With DFT (PBEsol), we obtain for the (10-11) facet of heazlewoodite (Ni₃S₂) (slab thickness = 12.2 Å) a workfunction of 4.7 eV.
Calculations on a two-dimensional crystal of trigonal HfSTe [#156] (layer count 3) with DFT-LDA (remark: doubtful) yield a workfunction of 5.1 eV.
Calculations on the (100) facet of tetragonal MnNbBaAs₂ [#119] (slab thickness = 8.0 Å) with DFT (PBE) yield a workfunction of 3.7 eV.
With DFT (PBE), we obtain for the (11-20) facet of hexagonal Ga₂Ca [#194] (slab thickness = 6.8 Å) a workfunction of 3.7 eV.
With DFT (PBEsol), we obtain for the (100) facet of tetragonal Sn₃Ge₂ [#127] (slab thickness = 4.0 Å) a workfunction of 4.5 eV.
With DFT (PBEsol), we obtain for the (100) facet of orthorhombic NiPdSi₂ [#31] (slab thickness = 5.1 Å) a workfunction of 4.6 eV.
With DFT (PBE), we obtain for a (001) surface slab of Ta (slab thickness of about 10 Å) a workfunction of 3.8 eV.
With DFT (PBE), we obtain for a (11-20) film of ZrWC2 (about 9 Å thick (on the ordered crystal's own axes)) a workfunction of 3.8 eV.